| crystal | space group | case | method | remark | result | lab value |
|---|---|---|---|---|---|---|
| monoclinic Mn₂Si₂O₇ | Cm | - | r2SCAN+U+rVV10 | - | magnetization M 0.00 μB per atom | - |
| cubic Cs₂GaSbBr₆ | Fm-3m | - | rev-vdW-DF2 | - | magnetization M 0.00 μB per atom | - |
| hexagonal CsScI₃ | P6₃/mmc | - | r²SCAN | - | formation energy from the elements -1.53 eV/atom | - |
| monoclinic Li₂H₄S₃ | C2 | - | r²SCAN | - | mean atomic volume 16.4 Å^3/atom | - |
| BaLaMn2O6 | Fm-3m | - | r2SCAN+U | - | crystallographic density Dx 6.70 g/cm3; decomposition energy ΔEd (compound minus competing phases) 40 meV atom⁻¹; density of states at the Fermi level 0.09 per eV per atom | - |
| orthorhombic K₂TlCl₃ | Cmmm | - | r2SCAN+rVV10 | - | mean atomic volume 26.5 Å^3/atom | - |
| tetragonal perchlorate of potash (KClO₄) | P-4 | - | PBE | - | formation energy from the elements -0.62 eV/atom | KClO4 (orthorhombic, Pnma): formation enthalpy = -433.5 kJ/mol, or -0.7488 eV/atom (298 K) |
| Cs2SiH2Br4 | I4/mmm | gap: G0W0, wavelength: 589, thickness: 500 | r2SCAN+rVV10 with independent particles and G0W0's gap, where absorption reaches 1 per μm | by direct transitions alone, 0.64 eV above the indirect gap | optical absorption edge taken at α = 1 μm⁻¹ 7.04 eV | - |